First-principles data

We ran LDA on a Cu5Ni(110) slab (space group #12) (9.8 Å film) (remark: doubtful: it includes the strain energy of another functional's geometry) and found that its surface formation energy is 2.16 J/m².